Computed values

formula & system & method & remark & result \\
\hline
hydrogen interstitial in a-Ga2O3 & model 5 (180 atoms/cell), Fermi level at EC, reservoir ½H2 & HISS & a learned potential made the glass; not checked against measurements & formation energy at the most stable site in charge state +1 0.15 eV; formation energy at the most stable site in charge state -1 (hydride only at charge -1) -0.66 eV \\
amorphous InGaZnO4 with an O vacancy, quenched at a rate of 3 K/ps & model 4 (168 atoms/cell), Fermi level at EC, reservoir ½O2 & HISS & a learned potential made the glass; not checked against measurements & formation energy at the most stable site in charge state +2 2.87 eV; formation energy at the most stable site in charge state 0 3.17 eV \\
H_i in a-In-Ga-O (In:Ga = 1:5) & model 1 (180 atoms/cell), Fermi level at EC, reservoir ½H2 & DFT-HSE06 & a learned potential made the glass; not checked against measurements & formation energy at the most stable site in charge state +1 -0.47 eV; formation energy at the most stable site in charge state -1 (hydride only at charge -1) 0.52 eV \\
H_i in a-In-Zn-O (In:Zn = 1:5) & mean across samples, EF at CBM, reservoir ½H2 & DFT-HSE06 & a learned potential made the glass; not checked against measurements & formation energy at the most stable site in charge state +1 -1.13 eV; formation energy at the most stable site in charge state -1 (hydride only at charge -1) 0.71 eV \\
H_i in a-Ga-Zn-O (Ga:Zn = 2:1) & model 7 (168 atoms/cell), Fermi level at EC, reservoir ½H2 & DFT-HSE06 & a learned potential made the glass; not checked against measurements & formation energy at the most stable site in charge state +1 -0.34 eV; formation energy at the most stable site in charge state -1 (hydride only at charge -1) 0.15 eV \\
H_i defect in amorphous In-Ga-Zn oxide, cation ratio In:Ga:Zn = 2:1:2 & model 1 (161 atoms/cell), Fermi level at EC, reservoir ½H2 & HSE06 (relaxed in HSE06) & a learned potential made the glass; not checked against measurements; includes a lasting rearrangement of the glass & formation energy at the energetically preferred site for a hydroxyl beside a pair of trapped electrons, net charge -1 0.27 eV \\
O vacancy in amorphous In–Ga–O with a cation ratio In:Ga of 2:1 & model 5 (180 atoms/cell), Fermi level at EC, reservoir ½O2 & DD-PBE0 & a learned potential made the glass; not checked against measurements; corrected for the glass's own relaxation & formation energy at the most stable site in charge state +2 1.81 eV \\
H_i defect in amorphous In-Ga-Zn oxide, cation ratio In:Ga:Zn = 2:3:1 & model 6 (174 atoms/cell), Fermi level at EC, reservoir ½H2 & HISS & a learned potential made the glass; not checked against measurements; includes a lasting rearrangement of the glass & formation energy at the energetically preferred site for a hydroxyl beside a pair of trapped electrons, net charge -1 -0.94 eV \\
an O vacancy in amorphous In-Ga-Zn oxide (In:Ga:Zn = 1:3:2) & 168-atom sample no. 5, Fermi level at the conduction band minimum, against ½O2 & DFT-r2SCAN & a learned potential made the glass; not checked against measurements & formation energy at the most stable site in charge state +2 2.58 eV; formation energy at the most stable site in charge state 0 2.70 eV \\
O vacancy in amorphous In–Zn–O with a cation ratio In:Zn of 1:2 & model 5 (156 atoms/cell), Fermi level at EC, reservoir ½O2 & HISS & a learned potential made the glass; not checked against measurements & formation energy at the most stable site in charge state +2 3.05 eV; formation energy at the most stable site in charge state 0 2.71 eV \\
O vacancy in amorphous In–Zn–O with a cation ratio In:Zn of 5:1 & model 1 (174 atoms/cell), Fermi level at EC, reservoir ½O2 & DFT-r2SCAN & a learned potential made the glass; not checked against measurements & formation energy at the most stable site in charge state +2 0.98 eV \\
H_i defect in amorphous In-Ga-Zn oxide, cation ratio In:Ga:Zn = 3:2:1 & mean across samples, EF at CBM, reservoir ½H2 & DD-PBE0 & a learned potential made the glass; not checked against measurements & formation energy at the most stable site in charge state +1 -0.78 eV; formation energy at the most stable site in charge state -1 (hydride only at charge -1) 0.42 eV \\
oxygen vacancy in amorphous In–Ga–Zn–O (In:Ga:Zn = 1:1:4) & model 4 (156 atoms/cell), Fermi level at EC, reservoir ½O2 & DFT-r2SCAN & a learned potential made the glass; not checked against measurements; corrected for the glass's own relaxation & formation energy at the most stable site in charge state +2 2.17 eV; formation energy at the most stable site in charge state 0 2.68 eV \\
O vacancy in amorphous In–Zn–O with a cation ratio In:Zn of 2:1 & mean across samples, EF at CBM, reservoir ½O2 & DFT-r2SCAN & a learned potential made the glass; not checked against measurements & formation energy at the most stable site in charge state +2 1.15 eV; formation energy at the most stable site in charge state 0 2.49 eV \\
O vacancy in amorphous In–Ga–O with a cation ratio In:Ga of 3:1 & model 3 (180 atoms/cell), Fermi level at EC, reservoir ½O2 & HSE06 (relaxed in HSE06) & a learned potential made the glass; not checked against measurements & formation energy at the most stable site in charge state +2 1.72 eV; formation energy at the most stable site in charge state 0 2.46 eV \\
an O vacancy in amorphous In-Ga-Zn oxide (In:Ga:Zn = 4:1:1) & 174-atom sample no. 3, Fermi level at the conduction band minimum, against ½O2 & DFT-HSE06 & a learned potential made the glass; not checked against measurements & formation energy at the most stable site in charge state +2 1.97 eV; formation energy at the most stable site in charge state 0 2.63 eV \\
H_i in a-Ga-Zn-O (Ga:Zn = 1:1) & model 2 (162 atoms/cell), Fermi level at EC, reservoir ½H2 & DFT-r2SCAN & a learned potential made the glass; not checked against measurements & formation energy at the most stable site in charge state -1 (hydride only at charge -1) -0.01 eV \\
hydrogen interstitial in a-In2O3 & model 7 (180 atoms/cell), Fermi level at EC, reservoir ½H2 & DD-PBE0 & a learned potential made the glass; not checked against measurements & formation energy at the most stable site in charge state -1 (hydride only at charge -1) 0.95 eV \\
interstitial H in amorphous In-Ga-Zn oxide (In:Ga:Zn = 10:1:1) & 177-atom sample no. 1, Fermi level at the conduction band minimum, against ½H2 & HISS & a learned potential made the glass; not checked against measurements & formation energy at the most stable site in charge state +1 -1.60 eV; formation energy at the most stable site in charge state -1 (hydride only at charge -1) 0.50 eV \\
H_i defect in amorphous In-Ga-Zn oxide, cation ratio In:Ga:Zn = 1:1:2 & model 4 (162 atoms/cell), Fermi level at EC, reservoir ½H2 & HSE06 (relaxed in HSE06) & a learned potential made the glass; not checked against measurements; includes a lasting rearrangement of the glass & formation energy at the energetically preferred site for a hydroxyl beside a pair of trapped electrons, net charge -1 -0.43 eV \\
oxygen vacancy in amorphous In–Ga–Zn–O (In:Ga:Zn = 5:1:3) & mean across samples, EF at CBM, reservoir ½O2 & DFT-r2SCAN & a learned potential made the glass; not checked against measurements & formation energy at the most stable site in charge state +2 1.36 eV; formation energy at the most stable site in charge state 0 2.69 eV \\
an O vacancy in amorphous Ga-Zn oxide (Ga:Zn = 1:2) & 156-atom sample no. 1, Fermi level at the conduction band minimum, against ½O2 & HISS & a learned potential made the glass; not checked against measurements & formation energy at the most stable site in charge state +2 3.76 eV; formation energy at the most stable site in charge state 0 3.11 eV \\
interstitial H in amorphous In-Ga-Zn oxide (In:Ga:Zn = 3:1:2) & 168-atom sample no. 7, Fermi level at the conduction band minimum, against ½H2 & HSE06 (relaxed in HSE06) & a learned potential made the glass; not checked against measurements; includes a lasting rearrangement of the glass & formation energy at the energetically preferred site for a hydroxyl beside a pair of trapped electrons, net charge -1 -0.02 eV \\
oxygen vacancy in amorphous In–Ga–Zn–O (In:Ga:Zn = 4:2:3) & mean across samples, EF at CBM, reservoir ½O2 & HSE06 (relaxed in HSE06) & a learned potential made the glass; not checked against measurements & formation energy at the most stable site in charge state +2 1.91 eV; formation energy at the most stable site in charge state 0 2.40 eV \\